* orthorhombic CuAgS (Pnma), samarium on the silver site: r2SCAN with HSE06 band edges (remark: further charges may be stable; 4f levels left out) transition level ε(+2/+1) measured from the VBM 0.70 eV, transition level ε(+2/+1) measured down from the CBM 0.52 eV, transition level ε(+1/0) measured from the VBM 0.97 eV, transition level ε(+1/0) measured down from the CBM 0.25 eV
* monoclinic Mo4BiCs5O16 (C2/c), niobium on the molybdenum site, site 8f at 0.21 0.31 0.64: HSE transition level ε(+2/+1) measured from the VBM 0.83 eV, transition level ε(+2/+1) measured down from the CBM 4.04 eV, transition level ε(+1/−1) measured from the VBM 1.38 eV, transition level ε(+1/−1) measured down from the CBM 3.49 eV
* orthorhombic AlGaSr2Se5 (Cmc21), silicon on the gallium site: HSE (remark: further charges may be stable) transition level ε(+1/−1) measured from the VBM 2.18 eV, transition level ε(+1/−1) measured down from the CBM 0.09 eV
* zinc-blende Ge0.5Si0.5, zinc on the germanium site: r2SCAN with HSE06 band edges (remark: further charges may be stable) transition level ε(0/−1) measured from the VBM 0.21 eV, transition level ε(0/−1) measured down from the CBM 0.88 eV, transition level ε(−1/−2) measured from the VBM 0.46 eV, transition level ε(−1/−2) measured down from the CBM 0.64 eV
* monoclinic HfO2 (P21/c), S on O's site next to Y on Hf's site: PBE0 (remark: S_O–Y_Hf(+7) may not be converged; the host may rearrange around S_O–Y_Hf(+5); S_O–Y_Hf(+5) may not be converged; a level of S_O–Y_Hf may be missing) transition level ε(+7/+5) measured from the VBM 0.80 eV
* monoclinic Ga3LaCaS7 (P21), sulfur vacancy, site 2a at 0.19 0.0 0.11: r2SCAN with HSE06 band edges (remark: further charges may be stable) transition level ε(+2/0) measured from the VBM 1.40 eV, transition level ε(+2/0) measured down from the CBM 1.93 eV
* orthorhombic MgSr2Sb2 (Cmc21), holmium on the strontium site, site 4a at 0 0.03 0: HSE (remark: 4f levels left out) transition level ε(+1/0) measured from the VBM 1.34 eV, transition level ε(+1/0) measured down from the CBM 0.02 eV
* hexagonal NbKS2 (P63/mmc), hydrogen in an interstitial position: r2SCAN with HSE06 band edges (remark: further charges may be stable) transition level ε(+1/−1) measured from the VBM 0.86 eV, transition level ε(+1/−1) measured down from the CBM 0.42 eV